Calculated properties

Task: estimate the r2SCAN+rVV10 result for wurtzite Al0.75Sc0.25N with Gd on 8.33% of the cation sites (stress-free, one quasi-random Al32Sc12Gd4N48 cell, uniform polarization reversal through the layered hexagonal structure).
Answer: Ps along c (ΔP/2) 109.8 μC cm⁻², average displacement of the anions with respect to the cations 1.077 angstrom and effective charge of an anion over its travel -3.00 e

Task: estimate the r2SCAN+rVV10 result for Al0.67Sc0.33N (wurtzite), Ga content 16.7% of cation sites (no applied stress, one quasirandom Al24Sc16Ga8N48 supercell, single-domain homogeneous reversal by way of the h-BN-type structure).
Answer: Ps along c (ΔP/2) 112.8 μC cm⁻², average displacement of the anions with respect to the cations 1.090 angstrom and effective charge of an anion over its travel -3.02 e

Q: What does LDA give for wurtzite AlN with B on 8.33% of the cation sites, with the dopants confined to every second basal plane (stress-free, Al44B4N48 cell, uniform polarization reversal through the layered hexagonal structure)?
A: The Ps along c (ΔP/2) is 140.2 μC cm⁻².

Q: What does PBEsol give for Y-doped wurtzite Zn0.67Mg0.33O with Y on 4.17% of cation sites and charge-compensating vacancies on 2.08% of cation sites (no applied stress, one quasirandom Zn29Mg16Y2O48 supercell, single-domain homogeneous reversal by way of the h-BN-type structure)?
A: The Ps along c (ΔP/2) is 72.8 μC cm⁻².